Computed values

When V2WNbS5Te3 (Pm) is calculated with rev-vdW-DF2, the reflectance at 589 nm is 41.29 %, the refractive index at 589 nm is 3.817, the extinction coefficient at 589 nm is 1.674, the refractive index at 193 nm is 1.502 and the extinction coefficient at 193 nm is 1.805.
We ran DFT (PBEsol) on As substituting for Ge (next to 4 Sn) in Sn5Ge7 (P3) (1 in 21) and found that its density of states within about 0.4 eV of the Fermi level is 0.202 states/eV per atom.
When a neutral vacancy on the In sublattice in InCuMg2Se4 (Cm) (32-atom supercell) is calculated with HSE06 hybrid DFT (remark: doubtful: the moment doesn't fit the electron count, so bands are partly filled on this k-mesh), the calculated gap between filled and empty levels is 0.000 eV, the net spin moment of the cell is 2.25 μB and the largest spin moment on one atom is 0.366 μB.
We ran r2SCAN+SOC on a Bi atom occupying a Mg lattice site in SnPb2MgS4 (P-1) (1/4 substitution) (remark: doubtful) and found that its substitution energy is 3.02 eV.
When a N atom occupying a S lattice site in In2BaS2Se2 (Cccm) (1/8 substitution) is calculated with HSE03, the calculated widest gap near the Fermi level is 1.785 eV, the calculated gap between filled and empty levels is 1.785 eV, the net spin moment of the cell is 1 μB and the largest spin moment on one atom is 0.768 μB.
In the lab, Cu2O (Pn-3m) shows an ionisation energy of 5.4 eV. When a (100) slab of Cu2O (Cmcm) (11.0 Å slab) is calculated with r2SCAN meta-GGA, the ionization potential is 5.29 eV.
We ran DFT (PBEsol) on a neutral vacancy on the Ba sublattice (4-fold site) in PtBa3O4 (I4/mmm) (32-atom supercell) and found that its calculated widest gap near the Fermi level is 1.856 eV and its calculated gap between filled and empty levels is 0.000 eV.
When a Br atom occupying an O lattice site in B3 ZnO (1/16 substitution) is calculated with r2SCAN meta-GGA (remark: doubtful), the substitution energy is 3.04 eV.
When Au2Mg2Ba2Si3Ge (C2) is calculated with OFR2 (remark: doubtful: it includes the strain energy of another functional's geometry), the formation energy is -0.50 eV/atom.
When the neutral Ba self-interstitial in IrBaCsH6 (F-43m) (72-atom supercell, elemental reference states) is calculated with HSE06 hybrid DFT (remark: doubtful: it includes the strain energy of another functional's geometry), the formation energy is 2.78 eV.
We ran PBEsol+D3(BJ) on Lu3TeSe2H3 (R32) and found that its formation energy is -1.37 eV/atom.
When a Sb atom occupying a P lattice site (next to 3 Al and 1 In) in Al3InP2As2 (P1) (1/12 substitution) is calculated with PBEsol+D3(BJ), the calculated widest gap near the Fermi level is 1.019 eV and the calculated gap between filled and empty levels is 1.019 eV.
We ran HISS on a neutral Se vacancy (site 1 of 4) in a sheet of Sn3GeS4Se4 (36-atom cell) and found that its electron affinity is 4.96 eV.
When YbLaH2O4 (Pm) is calculated with HSE06 hybrid DFT (remark: 4f levels left out), the calculated band gap is 5.41 eV.
We ran HSE06 hybrid DFT on an Ir atom occupying a W lattice site in WO3 (P4/nmm) (1/8 substitution) (remark: doubtful: it includes the strain energy of another functional's geometry) and found that its substitution energy is 7.93 eV.
When a (11-20) slab of ZrHfCTe (P-3m1) (5.2 Å slab) is calculated with rev-vdW-DF2 (remark: doubtful: it includes the strain energy of another functional's geometry), the surface energy is 1.84 J/m2.
When a neutral vacancy on the In sublattice (site 2 of 4) in GaIn4As3Sb2 (Cm) (30-atom supercell, elemental reference states) is calculated with r2SCAN+D4+SOC (remark: doubtful: it includes the strain energy of another functional's geometry), the formation energy is 3.22 eV.
When CoFe5Ti7 (Cm) is calculated with EAM (force field), the bulk modulus is 146 GPa.
When Cu2AgMg (I4/mmm) is calculated with PET-MAD-S 1.6 (machine-learned potential), the volume is 14.5 Å³/atom.
We ran r2SCAN meta-GGA on Zn2Au5PdCa8 (Fmm2) and found that its volume is 25.2 Å³/atom.
We ran DFT-LDA on a (010) slab of CdMgSeTe (Cc) (17.6 Å slab) and found that its calculated band gap is 1.54 eV.
We ran DFT-LDA on Sn substituting for Ge in Zr3GeO8 (I-42m) (1 in 4) and found that its calculated widest gap near the Fermi level is 3.893 eV and its calculated gap between filled and empty levels is 3.893 eV.
When Al8Ge (I4/mmm) is calculated with DFT (PBEsol) (remark: doubtful), the density of states within about 0.4 eV of the Fermi level is 0.443 states/eV per atom.
When a sheet of Co2AsTe2 (P63/mmc) (2 layers) is calculated with vdW-DF3-opt2, the calculated band gap is 0.00 eV.